Simulation summary

Within DFT (PBEsol), Sn$_{2}$GeSi in Pmm2, No. 25 ((100)-plane biaxial strain: +1.5%) is found to have a computed band gap of 0.00 eV.